DFT results

We ran r2SCAN on orthorhombic Ru7 Ti2 in Fmmm, #69 and found that its V/N is 14.5 Å³ per atom.
We ran PBEsol on cubic Cr1 Ir1 Mn2 in Fm-3m, #225 (remark: doubtful) and found that its D(E) averaged from about 0.2 eV below to about 0.2 eV above EF is 0.580 states/eV per atom, its average electron speed at the Fermi level is 2.864 10⁵ m/s, its spin polarization P close to the Fermi level is 60.21 % and its largest single-site spin moment (m_max) is 2.977 Bohr magnetons.
When orthorhombic B2 Ni3 Pd1 in Fmm2, #42 (uniaxial [100] strain of -2%) is calculated with PBEsol, the V/N is 9.2 Å³ per atom.
When rhombohedral Ba2 Bi1 O6 Sb1 in R-3, #148 (under biaxial strain of +0.5% in the (0001) plane) is calculated with PBEsol, the median ħω of optical transitions is 6.614 eV, the total energy per atom referenced to zero strain is 0.438 meV per atom and the ⟨σ∥⟩ (tension positive) is 1.096 GPa.
We ran r²SCAN+rVV10 on rhombohedral Mn1 Se8 V3 in R-3m, #166 (remark: not the ground state) and found that its V/N is 21.3 Å³ per atom.
We ran r2SCAN on alpha-strontium aluminate ((100) biaxial strain, ε∥ = -1.5%, ε⊥ = 0) and found that its total energy per atom referenced to zero strain is 4.110 meV per atom and its ⟨σ∥⟩ (tension positive) is -2.911 GPa.
We ran HSE06 on Ca2LaInS4 in P2/m (+2.4% biaxial strain in the (001) plane) and found that its theoretical energy band gap is 0.58 eV.
We ran HSE06 on rhombohedral As3 B7 Sb4 in R3, #146 ((0001) biaxial strain, ε∥ = -3.6%, ε⊥ = 0) and found that its average nearest-neighbour interatomic distance is 2.077 angstrom, its distance from antimony to the closest atom in its first coordination shell is 2.165 angstrom and its longest center-to-vertex distance in the Sb coordination polyhedron is 2.234 angstrom.
We ran MS2 on Ti4FeRh in P4/mmm and found that its R at 589 nm is 60.70 %, its index of refraction n for 589 nm light is 3.881, its extinction coefficient at 589 nm is 3.959, its index of refraction n for 193 nm light is 0.836 and its extinction coefficient at 193 nm is 2.374.
When cubic Ca3 Mg1 O1 in Pm-3m, #221 is calculated with HSEsol+SOC, the theoretical energy band gap is 0.00 eV.
When YMnC2 in Cmcm (spins 90° spiral) is calculated with LDA, the net magnetic moment μ is 0.00 μ_B/atom.
We ran HSE06 on monoclinic Hf2 O8 Sr2 Zr1 in C2/m, #12 and found that its theoretical Eg (direct) is 5.939 eV.
We ran PBEsol on monoclinic Mn1 O1 Te2 Y1 in C2/m, #12 and found that its ΔEf is -1.48 eV atom⁻¹.
We ran PET-OMat-S (machine-learned potential) on tetragonal Fe1 Sc4 Zn3 in P4/mmm, #123 and found that its V/N is 17.9 Å³ per atom.
When orthorhombic Ti2 W5 in Fmmm, #69 (under biaxial strain of -2.25% in the (001) plane) is calculated with PBEsol, the V/N is 15.3 Å³ per atom.
When Sc6Ag2Ga3Sn in I4mm is calculated with MACE-MPA-0 (machine-learned potential), the V/N is 20.0 Å³ per atom.
We ran PBEsol on rhombohedral Al1 La1 O6 Sc1 Y1 in R3, #146 (under biaxial strain of -0.8% in the (0001) plane) and found that its lattice parameter along the a axis is 5.465 angstrom, its c is 13.36 angstrom, its mass density is 5.706 g/cm³, its average nearest-neighbour interatomic distance is 1.997 angstrom, its distance from aluminum to the closest atom in its first coordination shell is 1.897 angstrom and its longest center-to-vertex distance in the Al coordination polyhedron is 1.917 angstrom.
We ran r²SCAN+D3(BJ)-ATM on trigonal Al2 B5 Ga1 N8 in P3m1, #156 and found that its V/N is 10.9 Å³ per atom.
We ran rSCAN on trigonal Mo3 S2 Te6 Ti1 in P3m1, #156 (at 3 GPa) and found that its D(E) averaged from about 0.4 eV below to about 0.4 eV above EF is 0.294 states/eV per atom.
We ran PBEsol on tetragonal B2 Nb3 in P4/mbm, #127 ((001) biaxial strain, ε∥ = +2.4%, ε⊥ = 0) and found that its theoretical energy band gap is 0.00 eV. In the lab, unstrained B2 Nb3 (P4/mbm) shows a band gap of 0 eV (metallic, no gap).
We ran PBEsol on β-silicon nitride in P6_3/m, #176 (uniaxial ε_[0001] = -2.4%, ε⊥ = 0) and found that its average nearest-neighbour interatomic distance is 1.721 angstrom, its distance from nitrogen to the closest atom in its first coordination shell is 1.720 angstrom and its longest center-to-vertex distance in the N coordination polyhedron is 1.733 angstrom.
We ran LDA on rhombohedral carbon diselenide (CSe2) in R-3m, #166 and found that its elastic stiffness c44 is 1.94 GPa.
We ran vdW-DF3-opt2 on PtAu4Li4 in I4/mmm and found that its theoretical energy band gap is 0.00 eV.
We ran PBEsol on tetragonal Fe2 O9 Sr3 Ti1 in P4/mmm, #123 (uniaxial [110] strain of +1.6%) (remark: doubtful: two programs disagree under PBEsol) and found that its R at 589 nm is 35.29 % and its extinction coefficient at 589 nm is 1.816.
When orthorhombic Hg1 Mg2 Se1 Te2 in C222, #21 is calculated with r²SCAN+SOC (remark: doubtful: it includes the strain energy of another functional's geometry), the ΔEf is -0.77 eV atom⁻¹.
When trigonal Sb6 Se1 Te8 in P3m1, #156 is calculated with r²SCAN+rVV10, the theoretical energy band gap is 0.21 eV.
We ran PBEsol on orthorhombic Ba1 Bi4 Ca1 Cd2 in Imma, #74 (remark: doubtful) and found that its D(E) averaged from about 0.4 eV below to about 0.4 eV above EF is 0.347 states/eV per atom.
We ran EAM (force field) on monoclinic Ag1 Co6 in C2/m, #12 and found that its bulk modulus B is 161 GPa.
We ran r²SCAN+D3(BJ) on orthorhombic silver tricyanomethanide (AgC4N3) in Ima2, #46 (under biaxial strain of +1.6% in the (010) plane) and found that its total energy per atom referenced to zero strain is 1.727 meV per atom and its ⟨σ∥⟩ (tension positive) is 1.282 GPa.
When rhombohedral Cd6 Co1 in R-3, #148 is calculated with SevenNet-l3i5 (machine-learned potential), the ΔEf is 0.12 eV atom⁻¹.
When tetragonal Ge2 O7 Pb2 Zn1 in P-42_1m, #113 (at 3 GPa) is calculated with HSE06, the theoretical energy band gap is 3.44 eV.
We ran HSE06 on monoclinic Ag2 Cd1 S2 Se2 Si1 in C2, #5 (uniaxial [010] strain of -0.8%) and found that its theoretical Eg (direct) is 1.867 eV, its hole effective mass (harmonic mean over directions) is 0.992 m_0, its total energy per atom referenced to zero strain is 0.170 meV per atom and its uniaxial normal stress (compression negative) is -0.257 GPa.